Compound & System & Theory & Mean length of its N-Ta bonds to the surface (before the kick) [Å] & Bader charge of the kicked N (before the kick) [e] & Mean Bader charge of the Ta bonded to it (before the kick) [e] \\
\hline
bare θ-TaN(0001), ending in Ta & recoil ejection of N from the surface, N recoil perpendicular to and away from the surface, site 1.47 Å below the outermost atom, 6 N–Ta surface bonds, cell area 0.89 nm², 0 K & DFT (r2SCAN) & 2.23 & -1.59 & 1.20 \\